Calculated properties

Crystal, Space group, System, Method, Remark, Result
film of Ac (100) (Fm3̄m) on BaO (100) (Fm3̄m), -, -, r2SCAN+rVV10 with HSE06 band edges, this method failed a lab check: a barrier's change between two metals on one substrate, n-type barrier height 0.0545 eV; p-type barrier height 3.17 eV
ZnCN2, I-42d, (110) surface, r²SCAN, -, surface energy per unit area 0.42 J/m^2
monolayer GaSe on In(101), -, -, r2SCAN+rVV10, -, work of separation without relaxation 0.321 J/m^2; interfacial separation d_int 3.36 Å; contact work function 3.91 eV; ΔE_vac on adding the sheet 0.0310 eV
P4/mmm TiAl(101) on I4122 CdAs2(110), -, -, r2SCAN+rVV10 with HSE06 band edges, this method failed a lab check: a barrier's change between two metals on one substrate, n-type barrier height 0.0815 eV; p-type barrier height 0.828 eV
"HfO₂ (100) (P4₂/nmc) with a Ca₃VN₃ (100) (Cmcm) overlayer, fit 2", -, -, r2SCAN+rVV10 with HSE06 band edges, -, ΔEv (Ca₃VN₃ relative to HfO₂) 3.21 eV; ΔEc (Ca₃VN₃ relative to HfO₂) -1.19 eV
NiWO₄ (120) (P2/c) with a HfS₃ (001) (P2₁/m) overlayer, -, -, r2SCAN+rVV10 with HSE06 band edges, -, ΔEv (HfS₃ relative to NiWO₄) 0.943 eV; ΔEc (HfS₃ relative to NiWO₄) -1.01 eV
"P4/mmm CoPt(100) on F-43m AlAs(110), fit 2", -, -, r2SCAN+rVV10 with HSE06 band edges, this method failed a lab check: a barrier's change between two metals on one substrate, n-type barrier height 0.907 eV; p-type barrier height 1.07 eV
Ga₂O₃ (100) (C2/m) with an AlGaAs₂ (100) (P4̄m2) [zincblende (110)] overlayer, -, -, r2SCAN+rVV10 with HSE06 band edges, -, ΔEv (AlGaAs₂ relative to Ga₂O₃) 3.22 eV; ΔEc (AlGaAs₂ relative to Ga₂O₃) 0.799 eV
HfNI on WS2, -, -, HSE06 with r2SCAN's spin-orbit shift, -, calculated band gap Eg of WS₂ 2.04 eV; calculated band gap Eg of HfNI 1.37 eV
Hf3Ge2 on Si(001), -, -, r²SCAN, -, interface energy 0.577 J/m^2
InAlN (In fraction 0.125)/AlGaN (Al fraction 0.875) interface on AlN(101̄0), -, -, HSE06 + SOC, -, ΔEc (Al₀.₈₇₅Ga₀.₁₂₅N relative to In₀.₁₂₅Al₀.₈₇₅N) 0.579 eV; calculated band gap Eg of In₀.₁₂₅Al₀.₈₇₅N 4.61 eV; calculated band gap Eg of Al₀.₈₇₅Ga₀.₁₂₅N 5.30 eV
ZrSiO₄ (100) (I4₁/amd) with a Ca₃SiO (110) (Pnma) overlayer, -, -, r2SCAN+rVV10 with HSE06 band edges, -, ΔEv (Ca₃SiO relative to ZrSiO₄) 5.23 eV; ΔEc (Ca₃SiO relative to ZrSiO₄) -0.709 eV
InSe/MgPSe₃ van der Waals heterostructure, -, -, r2SCAN+rVV10 with HSE06 band edges, -, ΔEc (InSe relative to MgPSe₃) -0.505 eV
"Fm-3m Al(100) on I4/mmm Ca4P2O(001), fit 2", -, -, r2SCAN+rVV10 with HSE06 band edges, this method failed a lab check: a barrier's change between two metals on one substrate, n-type barrier height 0.625 eV; p-type barrier height 1.41 eV
TiO₂ (100) (P4₂/mnm) with a SrSi₆N₈ (100) (Imm2) overlayer, -, -, r2SCAN+rVV10 with HSE06 band edges, -, ΔEv (SrSi₆N₈ relative to TiO₂) 1.24 eV; ΔEc (SrSi₆N₈ relative to TiO₂) 2.30 eV
CuNbO₃ (110) (C2/m) deposited on InSb (100) (F4̄3m), -, -, r2SCAN+rVV10, -, W_sep 0.786 J/m^2; smallest cross-interface atomic separation 2.23 Å; interface dipole Δ 0.707 eV
Hf₅Te₄ (110) (I4/m) deposited on TaN (100) (Fm3̄m), -, -, r2SCAN+rVV10, -, W_sep 1.31 J/m^2; smallest cross-interface atomic separation 2.20 Å; contact potential difference Φ(Hf₅Te₄) − Φ(TaN) 0.428 eV
NbNiSr₂O₆, "I4/m, #87", -, r²SCAN, -, heat of formation -2.68 eV/atom
"film of Al (100) (Fm3̄m) on CaH₂ (011) (Pnma), fit 3", -, -, r2SCAN+rVV10 with HSE06 band edges, this method failed a lab check: a barrier's change between two metals on one substrate, n-type barrier height 1.33 eV; p-type barrier height 2.80 eV
HfO₂ (110) (Fm3̄m) deposited on BiVO₄ (010) (C2/c), -, -, r2SCAN+rVV10, -, W_sep 1.14 J/m^2; smallest cross-interface atomic separation 2.13 Å; interface dipole Δ -0.532 eV
Im-3m Mo(110) on P-43m Cu3TaS4(110), -, -, r2SCAN+rVV10 with HSE06 band edges, this method failed a lab check: a barrier's change between two metals on one substrate, n-type barrier height 1.34 eV; p-type barrier height 1.51 eV
HfN (100) (Fm3̄m) deposited on TiSi (210) (Pnma), -, -, r2SCAN+rVV10, -, W_sep 2.17 J/m^2; smallest cross-interface atomic separation 2.46 Å; contact potential difference Φ(HfN) − Φ(TiSi) -2.27 eV
PtAs₂ (110) (Pa3̄) deposited on ZrO₂ (110) (Fm3̄m), -, -, r2SCAN+rVV10, -, W_sep 0.978 J/m^2; smallest cross-interface atomic separation 1.74 Å; interface dipole Δ 1.32 eV
Cu (001) on an orthorhombic perovskite-structured YAlO₃ (100) substrate, -, -, r2SCAN+rVV10, this method failed a lab check: a work of adhesion's change between two substrates, W_sep 1.26 J/m^2; work of adhesion (limited to the metal's work of cohesion) 1.26 J/m^2; contact angle 112 deg